* Ag1 Au1 Pd1 Sn2 (P3m1): GGA-PBEsol mean density of states in a window of roughly ±0.2 eV centred on EF 0.316 states/eV per atom, ħω_p (directional average) 5.742 eV, unscreened plasma energy in the basal plane 6.272 eV, bare c-axis plasma frequency ωp,c 4.498 eV, bulk resistivity × MFP, directional mean 13.97 10⁻¹⁶ Ω m², in-plane ρλ product 12.06 10⁻¹⁶ Ω m²
* Ni1 O4 Pt1 (P2/m): rVV10 volume 11 Å³ per atom
* Hf2 S1 (P63/mmc), -2.4% biaxial strain in the (10-10) plane: HSE lowest optical phonon frequency at Γ (imaginary shown as negative) 85.03 cm⁻¹
* Ge2 Hf1 O8 Sn1 (I-4): r²SCAN volume 10 Å³ per atom
* CaGeSe2 (R-3m): rev-vdW-DF2 theoretical band gap 1.4 eV
* Se2 Te1 (R-3m): rev-vdW-DF2 (remark: without LO-TO splitting) maximum zone-center phonon frequency (no LO-TO splitting) 214 cm⁻¹
* Cd2 Mg1 Sn1 (P4/mmm): HSE (remark: without LO-TO splitting) maximum zone-center phonon frequency (no LO-TO splitting) 178 cm⁻¹
* MgGeN2 (I-42d), at 9 GPa: GGA-PBEsol volume 11 Å³ per atom
* PbGe5Si2 (Pmm2): SCAN (remark: doubtful: it includes the strain energy of another functional's geometry) formation enthalpy 0.1 eV atom⁻¹
* Bi1 Na2 Te4 Y1 (P2/m), -1% biaxial strain in the (100) plane: r²SCAN lowest optical phonon frequency at Γ (imaginary shown as negative) 39.79 cm⁻¹, average ε∞ 8.704, isotropically averaged refractive index n(λ → ∞) 2.950
* H2 S1 Se1 Sr1 (P3m1): rev-vdW-DF2 volume 23 Å³ per atom
* C40 WSi2, +1% uniaxial strain along [1-100]: r²SCAN lowest optical phonon frequency at Γ (imaginary shown as negative) 158.9 cm⁻¹
* In2 Rh2 Sn1 (P-3m1): GGA-PBEsol room-temperature resistivity 11 μΩ·cm
* Mg1 Si1 (P21/m): HSE mean density of states in a window of roughly ±0.2 eV centred on EF 0.159 states/eV per atom, mean carrier speed at the Fermi energy 7.446 10⁵ m/s
* Bi1 Li1 O2 (C2/c): r²SCAN (remark: without LO-TO splitting) maximum zone-center phonon frequency (no LO-TO splitting) 577 cm⁻¹
* Hf4Pt4Zn3Hg (P-1): MACE-MPA-0 (machine-learned potential) formation enthalpy -0.8 eV atom⁻¹
* zinc-blende GaSb (F-43m): PET-OMAD-S (machine-learned potential) empirical Vickers hardness estimate 3.937 GPa, longitudinal sound speed in the polycrystalline material 3.852 km s⁻¹, transverse elastic wave velocity in the polycrystal 2.162 km s⁻¹, Debye temperature from elastic wave velocities 234.5 K; vs experiment: Knoop hardness = 448 kgf/mm², or 4.39 GPa (single crystal), longitudinal speed of sound = 4.26 km/s (298 K), transverse speed of sound = 2.52 km/s, Debye temperature = 265 K
* B2 Cl3 I3 (P-6), at 1 GPa: optPBE-vdW lowest optical phonon frequency at Γ (imaginary shown as negative) 37.95 cm⁻¹
* Cd2 Mg1 O3 (P-3m1), -0.75% biaxial strain in the (0001) plane: PET-OMat-S (machine-learned potential) directionally averaged lattice thermal conductivity κL at 300 K 4.936 W m-1 K-1, in-plane (⊥ c) lattice thermal conductivity at 300 K 5.151 W m-1 K-1, lattice thermal conductivity parallel to c (300 K) 4.507 W m-1 K-1, isotopically pure lattice thermal conductivity κ_pure at 300 K, averaged over x, y and z 4.998 W m-1 K-1
* RhIr3 (Cmmm): BEEF-vdW mean density of states in a window of roughly ±0.2 eV centred on EF 1.146 states/eV per atom, mean carrier speed at the Fermi energy 5.561 10⁵ m/s
* Ba1 Bi2 O4 (C2/m), at 3 GPa: r2SCAN+D3(BJ) (remark: without LO-TO splitting) maximum zone-center phonon frequency (no LO-TO splitting) 668 cm⁻¹
* Fe7 Pd1 (Im-3m): HSE mean density of states in a window of roughly ±0.2 eV centred on EF 0.506 states/eV per atom, spin polarization near the Fermi level -58.51 %, highest spin magnetic moment among all atomic sites 3.163 μ_B
* Cd2 O5 Zn3 (R3m), on the lattice of Mg2Zn3O5: PBE0 theoretical band gap 2.2 eV; vs experiment: Cd0.4Zn0.6O (alloy, wurtzite, P63mc): optical gap = 2.95 eV (direct, electrodeposited polycrystalline film, optical transmission)
* CdSbAs (P3m1): GGA-PBEsol mean density of states in a window of roughly ±0.2 eV centred on EF 0.373 states/eV per atom, mean carrier speed at the Fermi energy 8.606 10⁵ m/s, polycrystalline shear modulus in the Voigt-Reuss-Hill approximation 23.64 GPa, Young's modulus (Voigt–Reuss–Hill average) 61.92 GPa, single-crystal elastic constant C11 89.78 GPa, single-crystal elastic constant C12 28.90 GPa